Q: What does PBEsol+D3(BJ) give for CdSiN2 (P-6m2)?
A: The total density of states (TDOS) at E_F is 0.399 states/eV per atom and the ⟨v_F⟩ is 4.445 10⁵ m/s.

Task: estimate the PBEsol result for tetragonal Co1 Fe2 Ni1 (P4/mmm) (-2.25% uniaxial deformation along [100], cell otherwise fixed).
Answer: total density of states (TDOS) at E_F 1.221 states/eV per atom, ⟨v_F⟩ 2.812 10⁵ m/s, DOS spin polarization near E_F -19.09 %, max. atomic spin moment m_s 2.423 μB, energy difference ΔE with respect to the unstrained lattice 4.018 meV atom⁻¹ and uniaxial stress (tension positive) -4.067 GPa

Q: What does PBE give for tetragonal ordered Zr0.5Hf0.5C (P4/mmm)?
A: The total density of states (TDOS) at E_F is 0.139 states/eV per atom.

Q: What does PBEsol give for Cd2SbI (P-6m2) (at 0.5 GPa)?
A: The total density of states (TDOS) at E_F is 0.375 states/eV per atom and the ⟨v_F⟩ is 6.270 10⁵ m/s.

Q: What does LAK give for hexagonal zirconium nitride (P6_3/mmc)?
A: The total density of states (TDOS) at E_F is 0.300 states/eV per atom.

Task: estimate the PBEsol result for tetragonal Au1 Ga1 Sb1 (P4/nmm).
Answer: total density of states (TDOS) at E_F 0.525 states/eV per atom

Task: estimate the LDA result for cubic vanadium monoboride (Fm-3m) (-1.5% strain applied along the [110] axis).
Answer: total density of states (TDOS) at E_F 0.263 states/eV per atom, ⟨v_F⟩ 4.360 10⁵ m/s, energy difference ΔE with respect to the unstrained lattice 2.348 meV atom⁻¹ and uniaxial stress (tension positive) -5.258 GPa

Task: estimate the PBE result for tetragonal Ba1 O6 Sr1 Ta2 (P4/mmm) (-1.6% strain applied along the [100] axis) (remark: doubtful: the k-mesh, or the interpolation on it, may be too coarse).
Answer: total density of states (TDOS) at E_F 0.255 states/eV per atom